Al(dmap) adsorbed on Al-terminated θ-CuAl2(001) precovered with 10.9 O per nm², 1.46 nm² cell, dmap: 1-dimethylamino-2-propoxide / r2SCAN+rVV10//rev-vdW-DF2 (remark: the same calculation in rev-vdW-DF2 missed its lab check on clean surfaces; the surface itself rearranges; the layer rearranges into a lower form than its reference; the layer has a lower arrangement that the search missed; may include a further rebuilding of the surface) / E_f [Al(s)/CH4(g)/H2O(g)/NH3(g)/H2(g) references] 0.73 eV / coverage-induced change in adsorption energy from the clean surface (positive if weaker) -2.09 eV